Simulation summary

DFT-LDA run on orthorhombic Al6CoGa2 (001) (Immm), 6.2 Å thin film finished: mean density of states in a window of roughly ±0.2 eV centred on EF = 0.424 states/eV per atom
r²SCAN run on tetragonal Ru2WZn (P4/mmm) finished: mean density of states in a window of roughly ±0.2 eV centred on EF = 0.481 states/eV per atom, average vF = 4.065 10⁵ m/s
GGA-PBEsol run on TiW2Mn (F-43m), (110) surface, 10.8 Å film finished: mean density of states in a window of roughly ±0.2 eV centred on EF = 0.929 states/eV per atom, spin polarization near EF = 1.93 %, largest on-site spin moment = 2.157 μ_B
r²SCAN run on tetragonal Hf4NiSi (101) (P4/mcc), 8.0 Å thin film finished: mean density of states in a window of roughly ±0.2 eV centred on EF = 0.886 states/eV per atom
HSE run on Au6InSn3 (Cmc21), (110) surface, 13.9 Å film finished: mean density of states in a window of roughly ±0.2 eV centred on EF = 0.296 states/eV per atom
DFT-LDA run on tetragonal FePt3 (100) (I4/mmm), 7.7 Å thin film finished: mean density of states in a window of roughly ±0.2 eV centred on EF = 1.178 states/eV per atom, spin polarization near EF = -33.26 %, largest on-site spin moment = 3.253 μ_B
HSE12s run on monoclinic Mo2NbS2Se4 (Cm), atomically thin sheet, 2-layer stack finished: mean density of states in a window of roughly ±0.2 eV centred on EF = 0.363 states/eV per atom
HSE run on hexagonal HfMoSi (P-62m) finished: mean density of states in a window of roughly ±0.2 eV centred on EF = 0.769 states/eV per atom
GGA-PBEsol run on MoTa3W2, slab model of the (100) surface, roughly 8 angstroms thick, using the ordered phase's crystallographic axes finished: mean density of states in a window of roughly ±0.2 eV centred on EF = 0.924 states/eV per atom
DFT-LDA run on orthorhombic AuSn (Pnma) finished: mean density of states in a window of roughly ±0.2 eV centred on EF = 0.456 states/eV per atom
r²SCAN run on tetragonal C2N2Nb3Zr (110) (P4/mmm), 8.9 Å thin film (remark: doubtful) finished: mean density of states in a window of roughly ±0.2 eV centred on EF = 0.397 states/eV per atom
BEEF-vdW run on tetragonal AgGa5Mg4 (101) (P4/mmm), 8.9 Å thin film finished: mean density of states in a window of roughly ±0.2 eV centred on EF = 0.409 states/eV per atom